{"compound": "B6Ni20Sn3", "space_group": "#225", "system": "uniaxially strained by +3% along [111], zero transverse strain", "method": "DFT-PBEsol", "remark": "doubtful", "energy relative to the unstrained cell [meV/atom]": 9.101, "uniaxial stress, positive in tension [GPa]": 9.213}
{"compound": "NbO8TiV2", "space_group": "#35", "system": "under +2.25% shear between [001] and [100]", "method": "PET-OMat-S (machine-learned potential)", "energy relative to the unstrained cell [meV/atom]": 1.486, "shear stress [GPa]": 1.973}